Computed values

With r2SCAN+U, we obtain for AgFe(SO4)2 in C2/m a nearest-neighbour S–O distance of 1.44 Å, a nearest-neighbour Fe–O distance of 1.97 Å and a nearest-neighbour Ag–O distance of 2.40 Å. Calculations on Ba2TaN3 in C2/c with r2SCAN yield a nearest-neighbour Ta–N distance of 1.91 Å and a nearest-neighbour Ba–N distance of 2.77 Å. With r2SCAN+rVV10, we obtain for Mg2In2Se5 in P-3m1 a nearest-neighbour In–Se distance of 2.50 Å and a nearest-neighbour Mg–Se distance of 2.68 Å. With r2SCAN, we obtain for Cd2V2O7 in C2/m a nearest-neighbour V–O distance of 1.70 Å and a nearest-neighbour Cd–O distance of 2.24 Å. Calculations on NiCoRhO4 in P4122 with r2SCAN+U yield a nearest-neighbour Co–O distance of 1.95 Å, a nearest-neighbour Rh–O distance of 1.99 Å and a nearest-neighbour Ni–O distance of 2.03 Å. With r2SCAN, we obtain for Nd3MnAlS7 in P63 a nearest-neighbour Al–S distance of 2.22 Å, a nearest-neighbour Mn–S distance of 2.53 Å and a nearest-neighbour Nd–S distance of 2.84 Å. With r2SCAN, we obtain for TlP5 in Pmc21 a smallest phosphorus–phosphorus separation d_min of 2.14 Å and a nearest-neighbour Tl–P distance of 3.02 Å. With r2SCAN+rVV10, we obtain for In8SbAs7 in F-43m a nearest-neighbour In–As distance of 2.63 Å and a nearest-neighbour In–Sb distance of 2.75 Å. With r2SCAN+rVV10, we obtain for SrMo2O5(SeO3)2 in P-1 a nearest-neighbour Se–O distance of 1.66 Å, a nearest-neighbour Mo–O distance of 1.71 Å and a nearest-neighbour Sr–O distance of 2.51 Å. With r2SCAN+rVV10, we obtain for Cu3TaTe2Se2 in Cmm2 a nearest-neighbour Cu–Se distance of 2.44 Å, a nearest-neighbour Ta–Se distance of 2.44 Å and a nearest-neighbour Cu–Te distance of 2.57 Å. With r2SCAN+U, we obtain for ZrMoO4 in I41/amd a nearest-neighbour Mo–O distance of 2.16 Å and a nearest-neighbour Zr–O distance of 2.19 Å. With r2SCAN+rVV10, we obtain for NbS2Br2 in C2/m a smallest sulfur–sulfur separation d_min of 2.01 Å, a nearest-neighbour Nb–S distance of 2.48 Å and a nearest-neighbour Nb–Br distance of 2.73 Å. With r2SCAN+rVV10, we obtain for HgGeSe in P3m1 a nearest-neighbour Ge–Se distance of 2.53 Å and a nearest-neighbour Hg–Ge distance of 3.44 Å. With r2SCAN+rVV10, we obtain for Rb2AgNbS4 in Fddd a nearest-neighbour Nb–S distance of 2.29 Å, a nearest-neighbour Ag–S distance of 2.54 Å and a nearest-neighbour Rb–S distance of 3.42 Å. Calculations on Fe2F5·2H2O in C2/c with r2SCAN+U yield a nearest-neighbour O–H distance of 0.97 Å, a nearest-neighbour H–F distance of 1.84 Å and a nearest-neighbour Fe–F distance of 1.93 Å. Calculations on BiCoO(PO4) in P21/c with r2SCAN+U yield a nearest-neighbour P–O distance of 1.54 Å, a nearest-neighbour Co–O distance of 2.02 Å and a nearest-neighbour Bi–O distance of 2.15 Å.